Calculated properties

L10 AuCu
functional: HSE12
remark: without LO-TO splitting
maximum zone-center phonon frequency (no LO-TO splitting): 184 cm-1

B₅N₂P₂As (Imm2)
functional: r2SCANh
calculated min. direct gap: 1.661 eV

CaMgAg (I4mm)
functional: PBEsol
ρλ figure of merit for basal-plane transport: 13.73 10⁻¹⁶ Ω m²
ρλ along the c-axis: 13.76 10⁻¹⁶ Ω m²
Poisson's ratio (Hill): 0.285
polycrystalline longitudinal elastic wave velocity v_l: 4.108 km s⁻¹
aggregate shear-wave velocity V_S: 2.252 km s⁻¹
θ_D^el: 260.4 K

MnO₂ (Pnnm)
functional: PBEsol
magnetic moment: 0.00 Bohr magnetons per atom

Ru₃PtGeSi₃ (P4mm)
functional: PBEsol
density of states within about 0.2 eV of the Fermi energy: 0.407 states/eV per atom

In2GaAlSb4 (Pmm2)
functional: GW (G0W0 from HSE06)
calculated min. direct gap: 0.887 eV

CdBe4S2Se3 (Imm2)
functional: PET-MAD-S 1.6 (machine-learned potential)
K_0: 76 GPa

Pd₃MgCu₂ (P-3m1), constrained to the Pd₃AgCu₂ lattice
functional: r2SCAN
average distance from each atom to its closest neighbor: 2.682 angstrom
mean Mg-site bond distance (CN = 12): 2.734 angstrom